Simulation summary

compound & system & method & E$_{def}$(surface) [eV] & deformation energy of the adsorbate [eV] & adsorbate-slab interaction energy, excluding deformation energies [eV] & change in nonlocal dispersion energy on adsorption [eV] & zero-point energy change upon adsorption (ΔZPE) [eV] & largest harmonic wavenumber of the adsorbed species [cm^-1] \\
\hline
NH$_2$ adsorbed on α-cristobalite SiO$_2$(101) with 4.9 Si-CH$_3$ per nm² & molecular adsorbate, areal density 0.61 nm⁻² & r2SCAN+rVV10 & 0.02 & 0.01 & -0.32 & -0.12 & 0.07 & 3429 \\